First-principles data

- Σ9 (221)[1-10] symmetric tilt grain boundary in fluorite NiSi2: RPBE (remark: not checked against measurements) interfacial work of separation 1.26 J/m^2
- Al(CH3)2F* → Al(CH3)2* + F* on W(110): harmonic transition-state theory on rev-vdW-DF2 (remark: this method missed its lab check on barriers; a bond is so stretched that an adsorbate may be little more than its pieces) log10 of the forward rate coefficient in s⁻¹ at 200 °C 6.0, log10 of the forward rate coefficient in s⁻¹ at 300 °C 7.4, log10 of the forward rate coefficient in s⁻¹ at 400 °C 8.4
- non-crystalline InGaZnO4, Zn atom (with a share of the trapped electrons; neighbours O at 1.89 and 2.01 Å; nearest metal Ga at 2.48 Å; 1.63 Å from the defect) at an O vacancy (charge 0; the missing O was bonded to 1 Ga and 2 Zn; nearest metals Zn at 1.6 Å, Ga at 1.7 Å, Zn at 1.8 Å, Zn at 2.7 Å and Zn at 3.3 Å): r2SCAN (remark: not checked against measurements; a learned potential made the glass; with the core hole its sign may differ) initial-state chemical shift of the Zn 1s binding energy from its mean in the defect-free film 1.35 eV, initial-state contribution to the Zn 1s binding energy shift, referenced to the same atom with no defect present 0.54 eV
- amorphous SiO2 surface bearing 4.1 OH groups per nm², reaction O-H* + Mo(PhEt)2 → O-Mo(PhEt)(PhEt·H)* (Mo(PhEt)2 = bis(ethylbenzene)molybdenum) at a full inhibitor layer of trimethoxy(propyl)silane (bound by Si(nPr)(OMe)3 + H* → SiC5H13O2* + CH4O; 2.8 per nm²), simulation cell cross-section 1.45 nm²: rev-vdW-DF2//r2SCAN+rVV10 (remark: not checked against measurements; one patch of a glass that a learned potential made; the slab has a lower form) ΔEr for forming the adsorbed products from the non-interacting reactants 2.64 eV